DFT results

[PET-OMat-S (machine-learned potential)] Nb3W2Al (space group P4/mmm): VRH shear modulus G = 64.45 GPa, Hill Young's modulus E_H = 173.5 GPa, second-order elastic constant C11 = 284.8 GPa, second-order elastic constant C12 = 149.8 GPa, second-order elastic constant C13 = 139.6 GPa, second-order elastic constant C33 = 264.4 GPa
[PBEsol+DMFT] CrFe4Ni (space group F-43m): largest long-lived d-shell local moment in the paramagnetic state = 3.751 Bohr magnetons, maximum short-time (τ = 0) d-shell moment = 3.967 Bohr magnetons
[HSE06] CdZn6Te7 (space group R3m): theoretical E_g^dir = 2.017 eV
[PBEsol] BaMgGa3 (space group I-4m2): bulk modulus B_0 = 47 GPa
[PBEsol] InAl2B2As5 (space group R3m), +2.25% [11-20]/[0001] shear strain (remark: without LO-TO splitting): maximum zone-center phonon frequency (no LO-TO splitting) = 624 cm⁻¹
[r2SCAN] SrMg2AsSb (space group P3m1), at the lattice parameters of CaMg2AsSb: theoretical E_g^dir = 1.747 eV
[GLLB-SC] SrCa2Te3 (space group P-3m1): hole conductivity effective mass (directional harmonic mean) = 0.406 m_0
[optB86b-vdW] Hf2InGa (space group P4/mmm) (remark: doubtful): average Fermi velocity = 4.173 10⁵ m/s